{"formula": "Al3AuSi2Zr3", "sg": "P-62m, #189", "xc": "r2SCAN", "states at Fermi level with spin-orbit coupling [per eV per atom]": 0.56}
{"formula": "Mg5Pd2Sr", "sg": "Immm, #71", "xc": "r2SCAN", "unscreened plasma energy of free electrons [eV]": 5.51, "least unscreened plasma energy over polarisations [eV]": 5.15, "lowest plasmon [eV]": 8.41, "plasmonic quality −ε1/ε2 at 633 nm": 2.1, "sunlight absorbed by an opaque piece [%]": 20, "daylight through a 10 nm film [%]": 44}
{"formula": "FrI6K5", "sg": "C2/m, #12", "xc": "r2SCAN+rVV10 shifted to the HSE06 gap", "refractive index at long wavelengths": 1.73, "electronic permittivity": 2.98, "refractive index at 589 nm": 1.76, "birefringence at long wavelengths": 0.001, "birefringence at 589 nm": 0.001, "Abbe number": 27}
{"formula": "CsFeO8S2", "sg": "P-3, #147", "xc": "r2SCAN+U", "field gradient Vzz (Cs) [×10²¹ V/m²]": 5.02, "field gradient's asymmetry (Cs)": 0.00, "quadrupole coupling size (Cs) [MHz]": 0.417, "highest NQR line (Cs) [MHz]": 0.089, "field gradient Vzz (Fe) [×10²¹ V/m²]": 0.068, "field gradient's asymmetry (Fe)": 0.74}
{"formula": "Ir4Pt", "sg": "I4/m, #87", "xc": "r2SCAN", "volume [Å³/atom]": 14}
{"formula": "Co8Ge", "sg": "I4/mmm, #139", "xc": "r2SCAN", "resistivity times mean free path along worst axis [×10⁻¹⁶ Ω m²]": 14.7, "spin polarisation of current [%]": 69}
{"formula": "Y2MgCo2", "sg": "C2/c", "xc": "r2SCAN", "remark": "metallic, and in good metals electrons carry most of the heat", "bulk over shear modulus": 1.93, "longitudinal sound speed [km/s]": 4.34, "transverse sound speed [km/s]": 2.40, "mean sound speed [km/s]": 2.68, "Debye temperature [K]": 291, "minimum lattice thermal conductivity [W/(m K)]": 0.68}
{"formula": "La2NiRu3", "sg": "R-3m, #166", "xc": "r2SCAN", "nearest neighbours (Ru–Ru) [Å]": 2.65, "nearest neighbours (Ni–Ru) [Å]": 2.72, "nearest neighbours (La–Ru) [Å]": 3.12}
{"formula": "Tl2BiNpS4", "sg": "P2/m", "xc": "r2SCAN+rVV10", "mean Bader charge (Tl) [e]": 0.60, "mean Bader charge (Bi) [e]": 1.35, "mean Bader charge (Np) [e]": 1.87, "mean Bader charge (S) [e]": -1.11}
{"formula": "La2Ru2B2C", "sg": "C2/m", "xc": "r2SCAN", "electrons per atom (filled shells, B 2p)": 2.3, "band centre from the Fermi level (filled shells, B 2p) [eV]": -2.78, "electrons per atom (filled shells, C 2p)": 3.0, "band centre from the Fermi level (filled shells, C 2p) [eV]": -4.01}
{"formula": "AuInLaZn2", "sg": "I-4m2, #119", "xc": "r2SCAN", "elastic constant (C11) [GPa]": 104, "elastic constant (C12) [GPa]": 62.7, "elastic constant (C13) [GPa]": 74.9, "elastic constant (C33) [GPa]": 112, "elastic constant (C44) [GPa]": 43.1, "elastic constant (C66) [GPa]": 28.1}
{"formula": "BaCrC", "sg": "P4/nmm", "xc": "r2SCAN+rVV10", "states at the Fermi level per eV per atom of its element (Ba 5d)": 0.43, "states at the Fermi level per eV per atom of its element (Cr 3d)": 0.67, "states at the Fermi level per eV per atom of its element (C 2p)": 0.11}
{"formula": "AgTe8V4", "sg": "R-3m, #166", "xc": "HSE06", "calculated band gap [eV]": 0.0}
{"formula": "CuPS", "sg": "Pnma, #62", "xc": "r2SCAN", "states at the Fermi level [per eV per atom]": 0.035}
{"formula": "Ag5GaMg2", "sg": "Pbam, #55", "xc": "r2SCAN", "wavelength (dip in reflectance) [nm]": 420, "reflectance (dip in reflectance) [%]": 68}
{"formula": "CaInY", "sg": "P63/mmc, #194", "xc": "r2SCAN", "reflectance (450 nm) [%]": 45, "reflectance (550 nm) [%]": 50, "reflectance (633 nm) [%]": 62, "reflectance (650 nm) [%]": 61}